LDA predicts that CsMg3CdP3 (space group Pmm2) has a mean atomic volume of 23.6 Å³/atom.

HSE06 predicts that rhombohedral In₇Te₁₀ (space group R32, No. 155) (P = 3 GPa) has a calculated min. direct gap of 1.741 eV.

r2SCAN+D3(BJ) predicts that trigonal ZrSnS₂Se₂ (space group P3m1, No. 156) has a mean atomic volume of 24.3 Å³/atom.

HSE06 predicts that hexagonal scandium phosphate (ScPO₄) (space group P6₂22, No. 180) (cell parameters taken from AlPO₄) has an electron effective mass m* of 0.61 mₑ.

WC predicts that monoclinic Sr₂CoB₂O₆ (space group C2/m, No. 12) has a net magnetization of 0.27 μB/atom.

r2SCAN predicts that BeMg3Se2Te2 (space group Pmm2) has a mean atomic volume of 27.1 Å³/atom.

GW (G₀W₀@HSE06) gives nitronium nitrate (N2O5) (space group P63/mmc) (at 2 GPa) a calculated min. direct gap of 6.217 eV.

SevenNet-0 (machine-learned potential) predicts that orthorhombic Ag₂ZnCl₄ (space group Fmm2, No. 42) (remark: doubtful: it relaxed to a cell whose proportions differ from the given one's by over 8%) has a mean atomic volume of 29.3 Å³/atom.

r2SCAN+D3(BJ)-ATM gives tetragonal V₆WPd (space group I4/mmm, No. 139) a mean atomic volume of 13.5 Å³/atom.

HSE06 predicts that tetragonal ordered In₀.₈Al₀.₂P₀.₆Sb₀.₄ (space group I4̄m2, No. 119) has a calculated min. direct gap of 0.927 eV.

TASK gives C10H24N2NiO6 (space group C2) (at 1 GPa) a net magnetization of 0.05 μB/atom.

vdW-DF2 predicts that MgZrNi2 (space group Fm-3m) has a DOS near EF (about ±0.4 eV) of 0.732 states/eV per atom.